Calculated properties

When a single Cu adatom on the Cu_0.75Ag_0.25 surface alloy on Cu(100) (alloyed in the top layer only) is calculated with r2SCAN+rVV10 (remark: the added element's arrangement is assumed), the distance to the nearest Cu atom (at the easiest hop's saddle) is 2.23 Å, the height above the clean surface's outermost atom (at the easiest hop's saddle) is 1.63 Å, the Bader charge (at the easiest hop's saddle) is 0.02 e and the magnitude of its Hirshfeld spin moment (at the easiest hop's saddle) is 0.00 μB.